Task: estimate the LDA result for LiSnAs (space group R-3m).
Answer: volume 21 Å³/atom

Q: What does r2SCAN give for Ca2CdO3 (space group Immm)?
A: The volume is 14 Å³/atom.

Q: What does PET-OMat-S (machine-learned potential) give for RbRhSe2 (space group R-3m)?
A: The shear modulus (Hill average) is 26.62 GPa, the Young's modulus (Hill average) is 67.73 GPa, the elastic constant C11 is 104.8 GPa, the elastic constant C12 is 28.22 GPa, the elastic constant C13 is 30.40 GPa and the elastic constant C33 is 66.66 GPa.

Q: What does PET-OMAD-S (machine-learned potential) give for TiSiO4 (space group P2/c)?
A: The volume is 9 Å³/atom.

Q: What does r²SCAN+SOC give for CsScCdI6 (space group P312)?
A: The volume is 49 Å³/atom.

Q: What does HSE06 give for Pb3Ge2Se2Te3 (space group R3m) (constrained to the Pb3Sn2Se2Te3 lattice)?
A: The calculated smallest direct gap is 1.223 eV.

Task: estimate the PBEsol result for Cs3RbPd2Te4 (space group C2) (at 4 GPa).
Answer: calculated smallest direct gap 0.743 eV

Task: estimate the LDA result for ilmenite-type CoVO3 (space group R-3).
Answer: density of states within about 0.2 eV of the Fermi level 0.951 states/eV per atom, spin polarisation near the Fermi level -99.92 % and largest spin moment on one atom 2.202 μB